Simulation summary

We ran MACE-MPA-0 (machine-learned potential) on a substitutional Ti impurity at the Ru site (Ti<sub>Ru</sub>) in FeSi-type RuGe (substitution level 1/16) and found that its substitution energy is -0.80 eV.

We ran MACE-MPA-0 (machine-learned potential) on a substitutional Mg impurity at the In site (Mg<sub>In</sub>) (site 2 of 2) in hexagonal CoIn [P6/mmm] (substitution level 1/18) and found that its substitution energy is 0.13 eV.

When a substitutional Bi impurity at the S site (Bi<sub>S</sub>) in β-GaS [P6<sub>3</sub>/mmc] (substitution level 1/16) is calculated with HSE06+D3(BJ) (remark: doubtful: it includes the strain energy of another functional's geometry), the substitution energy is 3.32 eV.

We ran HSE on a substitutional Mg impurity at the Ca site (Mg<sub>Ca</sub>) in tetragonal CaRhGe<sub>3</sub> [I4mm] (substitution level 1/5) and found that its substitution energy is 2.06 eV.

We ran r²SCAN+rVV10 on a substitutional Ni impurity at the In site (Ni<sub>In</sub>) in fluorite-type AuIn<sub>2</sub> (substitution level 1/16) (remark: doubtful) and found that its substitution energy is 1.56 eV.

When a substitutional Cl impurity at the F site (Cl<sub>F</sub>) (next to 2 Cd) in tetragonal Rb<sub>2</sub>MgCdF<sub>6</sub> [P4/mmm] (substitution level 1/18) is calculated with HSE, the substitution energy is 2.46 eV.

We ran r²SCAN+D3(BJ) on B substituting for Ge (site 2 of 2) in Ge3N4 [P31c] (1 in 12) and found that its substitution energy is 0.77 eV.

When a substitutional F impurity at the O site (F<sub>O</sub>) in rhombohedral Ti<sub>6</sub>NO [R-3] (substitution level 1/4) is calculated with HSE, the substitution energy is 2.24 eV.

We ran r²SCAN+rVV10 on a substitutional La impurity at the Ti site (La<sub>Ti</sub>) in rhombohedral Ti<sub>3</sub>Ni<sub>4</sub> [R-3] (substitution level 1/12) (remark: doubtful: it includes the strain energy of another functional's geometry) and found that its substitution energy is 1.44 eV.

When a substitutional Sn impurity at the Bi site (Sn<sub>Bi</sub>) in tetragonal InBi [P4/nmm] (substitution level 1/16) is calculated with GGA-PBEsol, the substitution energy is 0.16 eV.

We ran PET-OMat-S (machine-learned potential) on a substitutional Zn impurity at the Au site (Zn<sub>Au</sub>) in cubic HfAu<sub>2</sub>Al [Fm-3m] (substitution level 1/16) and found that its substitution energy is 0.75 eV.

When a substitutional As impurity at the Se site (As<sub>Se</sub>) (site 3 of 3) in monoclinic Cd<sub>4</sub>Se<sub>3</sub>Te [Pm] (substitution level 1/12) is calculated with GGA-PBEsol, the substitution energy is 1.92 eV.

When Pb substituting for Si in RbAu3Si [R3] (1 in 7) is calculated with MS0 (remark: doubtful: it includes the strain energy of another functional's geometry), the substitution energy is 0.28 eV.

When Pt substituting for Cu in TiCo4Cu [F-43m] (1 in 4) is calculated with GGA-PBEsol, the substitution energy is -1.02 eV.

We ran HSE on Ca substituting for Te in alpha-TeO2 [P41212] (1 in 8) (remark: doubtful: it includes the strain energy of another functional's geometry) and found that its substitution energy is -3.59 eV.

When F substituting for O in Ca4IrO6 [R-3c] (1 in 24) is calculated with DFT-LDA (remark: doubtful: it includes the strain energy of another functional's geometry), the substitution energy is -0.80 eV.

We ran DFT-LDA on a substitutional S impurity at the Se site (S<sub>Se</sub>) (next to 1 In) in rhombohedral YInSe<sub>3</sub> [R3m] (substitution level 1/21) (remark: doubtful: it includes the strain energy of another functional's geometry) and found that its substitution energy is -0.48 eV.

When Zn substituting for Al in CoAl2 [P4/mmm] (1 in 16) is calculated with GGA-PBEsol, the substitution energy is 0.40 eV.

We ran PET-OMat-S (machine-learned potential) on a substitutional Bi impurity at the As site (Bi<sub>As</sub>) (site 1 of 2) in tetragonal Ca<sub>8</sub>As<sub>5</sub>Se [I-4] (substitution level 1/10) and found that its substitution energy is 0.95 eV.

We ran r²SCAN on Zr substituting for Sc in ScTiNi [Pnma] (1 in 8) and found that its substitution energy is 0.16 eV.

When Ti substituting for Sc in ScGeTaO6 [P42nm] (1 in 4) is calculated with SevenNet-l3i5 (machine-learned potential), the substitution energy is 1.64 eV.

When a substitutional Zn impurity at the Si site (Zn<sub>Si</sub>) (site 2 of 3) in hexagonal Mg<sub>9</sub>Si<sub>5</sub> [P6<sub>3</sub>/m] (substitution level 1/10) is calculated with BEEF-vdW, the substitution energy is 0.55 eV.

When a substitutional H impurity at the N site (H<sub>N</sub>) in tetragonal Ca<sub>4</sub>Pd<sub>2</sub>N [I4/mmm] (substitution level 1/5) is calculated with r²SCAN+rVV10, the substitution energy is 0.86 eV.

When a substitutional Sb impurity at the Sn site (Sb<sub>Sn</sub>) (4-fold site) in rhombohedral Pt<sub>2</sub>AgSn<sub>4</sub> [R-3m] (substitution level 1/16) is calculated with r²SCAN, the substitution energy is 0.31 eV.